monoclinic ZrSSe in P2/m, 2D sheet, 4 layers by HISS → electron affinity 5.28 eV
4H-PbI2 in P63mc, sheet, 2 layers by PBEsol+D3 → electron affinity 3.70 eV
BaMgAsF, (100) film, about 11 Å thick (on the ordered crystal's own axes) by PBEsol → electron affinity 2.49 eV
MnSc₂Mg₂S₆, (110) slab, about 10 Å thick (on the ordered crystal's own axes), with Te for the outermost S by HISS → electron affinity 3.87 eV
ZrBr2 in R-3, (10-11) surface, 14.5 Å film by vdW-DF-cx → electron affinity 4.15 eV
tetragonal W₂Ca₃N₆(101) slab in I4/mmm, 3.8 Å film by HISS+SOC (remark: doubtful: this k-mesh is coarse for a metal) → electron affinity 2.09 eV
orthorhombic In₅P₂AsSb₂(100) slab in Imm2, 6.5 Å film by LDA → electron affinity 4.64 eV
GaAl3P3As in P3m1, (11-20) surface, 5.8 Å film by LDA → electron affinity 4.66 eV
InAl2B2As5 in R3m, (11-20) surface, 7.6 Å film by HSE06 → electron affinity 4.09 eV
monoclinic CuSe₂Cl in P2₁/c, 2D sheet, 3 layers by r²SCAN+D3(BJ) → electron affinity 4.93 eV
trigonal ZnHg₂Se₃(11-20) slab in P3m1, 8.4 Å film by HSE06 → electron affinity 4.34 eV
monoclinic ordered Rb₀.₂K₀.₈F(100) slab in C2/m, 11.0 Å film by LDA → electron affinity 1.66 eV
triclinic NbSe₂IBr in P-1, 2D sheet, 2 layers by LDA → electron affinity 4.39 eV
H₄NBr phase III, 2D sheet, 2 layers by r²SCAN+D3(BJ) → electron affinity 2.41 eV
monoclinic ordered SrS₀.₂₅Se₀.₇₅(110) slab in P2/c, 11.0 Å film by vdW-DF3-opt1 → electron affinity 2.44 eV
orthorhombic SmSeO₃Cl(010) slab in Pnma, 7.1 Å film by r2SCAN → electron affinity 6.16 eV
orthorhombic ordered Hg₀.₅Zn₀.₅S(010) slab in Pna2₁, 11.9 Å film by HSE12s → electron affinity 4.16 eV
ordered GaSe₀.₅S₀.₅, arsenic-for-sulfur substitution (As_S) in a sheet, 1 in 8 by PBEsol → electron affinity 5.40 eV
orthorhombic HgCu₂SiS₂Se₂(110) slab in Fmm2, 5.6 Å film by HSE06 → electron affinity 4.53 eV
cubic BaSiF₆(110) slab in Fm-3m, 15.1 Å film by LDA → electron affinity 2.54 eV
MgSnAt4 in C2/m, sheet, 1 layer by MGGAC → electron affinity 3.11 eV
monoclinic Ga₃InN₂Sb₂(010) slab in Cm, 9.5 Å film by r2SCAN → electron affinity 4.17 eV
ilmenite-type TiZnO₃(10-11) slab in R-3, 16.7 Å film by r²SCAN+D3(BJ)-ATM → electron affinity 3.70 eV
monoclinic HgCd₃SeTe₃(010) slab in Cm, 11.3 Å film by r²SCAN+rVV10 → electron affinity 4.23 eV
RhTeCl in C2/m, sheet, 1 layer by HSEsol → electron affinity 4.21 eV
orthorhombic ordered Sc₀.₆Ga₀.₄N(010) slab in Immm, 8.9 Å film by MS-PBEl → electron affinity 2.71 eV
RbNaS in P4/nmm, (100) surface, 7.0 Å film by PBEsol → electron affinity 1.96 eV
Sc2CrH6 in Fm-3m, (111) surface, 15.0 Å film by PBEsol → electron affinity 2.37 eV
rhombohedral NiSrF₆(11-20) slab in R-3m, 10.7 Å film by HISS → electron affinity 7.20 eV
MnBiS2Cl in Pnma, (010) surface, 5.7 Å film by LDA (remark: not the ground state) → electron affinity 4.61 eV
Pb4CdTe5 in C2/m, (100) surface, 11.6 Å film by r2SCAN → electron affinity 3.96 eV
rhombohedral Al₄ZnAs₄Se(11-20) slab in R3m, 4.0 Å film by vdW-DF3-opt2 → electron affinity 3.77 eV